Ba3SnTa2O9 (P-3m1)
functional: MACE-MPA-0 (machine-learned potential)
elastic stiffness coefficient c44: 35.04 GPa

SiGe (P3m1)
functional: PET-OMat-S (machine-learned potential)
elastic stiffness coefficient c44: 46.44 GPa
Poisson's ratio (Voigt–Reuss–Hill average): 0.207
empirically estimated Vickers hardness: 7.967 GPa
longitudinal wave velocity of the polycrystalline aggregate: 6.121 km s⁻¹
transverse elastic wave velocity in the polycrystal: 3.722 km s⁻¹
Debye temperature derived from elastic moduli: 437.2 K

ZrSn3Se8 (R-3m), on the lattice of ZrSn3S8
functional: PBEsol
elastic stiffness coefficient c44: 19.23 GPa

rock-salt TaC (Fm-3m)
functional: PBEsol
elastic stiffness coefficient c44: 179.7 GPa
Poisson's ratio (Voigt–Reuss–Hill average): 0.233
longitudinal wave velocity of the polycrystalline aggregate: 6.658 km s⁻¹
transverse elastic wave velocity in the polycrystal: 3.930 km s⁻¹
Debye temperature derived from elastic moduli: 583.5 K
measured: C44 = 190 GPa (B1, single crystal, neutron data), Poisson's ratio = 0.24 (face centered cubic), Debye temperature = 572 K (NaCl type, from elastic constants)

YGaN2 (P4/mmm), at 3 GPa
functional: PBE
elastic stiffness coefficient c44: 103.2 GPa

InS (Fm-3m)
functional: PBEsol
elastic stiffness coefficient c44: 16.32 GPa

body-centered cubic Ta
functional: PBEsol
elastic stiffness coefficient c44: 84.65 GPa
measured: C44 = 82 GPa (single crystal, 300 K)

NaCl-type ThN
functional: r2SCAN
elastic stiffness coefficient c44: 80.26 GPa
Poisson's ratio (Voigt–Reuss–Hill average): 0.287
longitudinal wave velocity of the polycrystalline aggregate: 5.119 km s⁻¹
transverse elastic wave velocity in the polycrystal: 2.798 km s⁻¹
Debye temperature derived from elastic moduli: 359.4 K
measured: Debye temperature = 284 K (calorimetric)

TaNbP2 (R-3m)
functional: PET-OMAD-S (machine-learned potential)
elastic stiffness coefficient c44: 100.8 GPa
Poisson's ratio (Voigt–Reuss–Hill average): 0.365
longitudinal wave velocity of the polycrystalline aggregate: 5.438 km s⁻¹
transverse elastic wave velocity in the polycrystal: 2.505 km s⁻¹
Debye temperature derived from elastic moduli: 334.4 K

CuScSe2 (I-42d)
functional: PET-OMat-S (machine-learned potential)
elastic stiffness coefficient c44: 11.79 GPa
Poisson's ratio (Voigt–Reuss–Hill average): 0.422
longitudinal wave velocity of the polycrystalline aggregate: 3.967 km s⁻¹
transverse elastic wave velocity in the polycrystal: 1.454 km s⁻¹
Debye temperature derived from elastic moduli: 168.9 K

Sn2SeTe (R-3m), on the lattice of Pb2SeTe
functional: PBE
elastic stiffness coefficient c44: 31.80 GPa
Poisson's ratio (Voigt–Reuss–Hill average): 0.196
longitudinal wave velocity of the polycrystalline aggregate: 3.347 km s⁻¹
transverse elastic wave velocity in the polycrystal: 2.057 km s⁻¹
Debye temperature derived from elastic moduli: 211.9 K

LaGa2N3 (P-3m1)
functional: PBEsol
elastic stiffness coefficient c44: 56.46 GPa